{"compound": "B6Bi", "space_group": "R-3m, rhombohedral", "method": "PBEsol", "density [g/cm³]": 6.111, "mean nearest-neighbor separation [Å]": 1.818, "length of lattice vector a [Å]": 6.547, "c lattice constant [Å]": 12.03, "average distance from the Bi site to its 3 nearest neighbors [Å]": 2.227}
{"compound": "TiSnS4", "space_group": "P2/m, monoclinic", "method": "SOGGA", "D(E) averaged from about 0.2 eV below to about 0.2 eV above EF [states/eV per atom]": 0.177}
{"compound": "PbTi2GeO6", "space_group": "Fm-3m, cubic", "system": "at 8 GPa", "method": "GW (G0W0 from HSE06)", "calculated bandgap energy [eV]": 3.2}
{"compound": "C6H10Cl4N4Ni", "space_group": "P-1, triclinic", "system": "on the lattice of C6H10Cl4N4Pt", "method": "r2SCAN+rVV10", "calculated bandgap energy [eV]": 1.3}